DFT results

We ran HISS on AgMn2GaTe4 [I-42m] and found that its mean atomic volume is 32 Å³/atom. We ran TASK on Be2PAt [I-42d] and found that its computed Eg (direct) is 2.490 eV. We ran SOGGA on HfCo2Ga [Fm-3m] (remark: without LO-TO splitting) and found that its top zone-centre optical mode is 224 cm-1. When KZn2BO3Br2 [R32, No. 155] is calculated with MS1, the hole conductivity effective mass (directional harmonic mean) is 2.044 m₀. When BaIrF6 [R-3m] (+1.5% biaxial strain in the (11-20) plane) is calculated with HSE06, the computed band gap Eg is 2.0 eV. When Ba2Sc2P2C [I4/mmm, No. 139] is calculated with r2SCAN, the lowest optical-branch frequency at the BZ center (negative for an imaginary mode) is 75.08 cm-1. When RhIn2 [Fm-3m, No. 225] is calculated with BEEF-vdW, the mean density of states in a window of roughly ±0.2 eV centred on EF is 0.552 states/eV per atom, the Fermi velocity averaged over the Fermi surface is 8.024 10⁵ m/s, the G_VRH is 26.00 GPa, the Hill Young's modulus EH is 70.62 GPa, the C11 is 117.8 GPa and the C12 is 65.61 GPa. When layered hexagonal MgMoN2 is calculated with rev-vdW-DF2, the computed band gap Eg is 0.8 eV.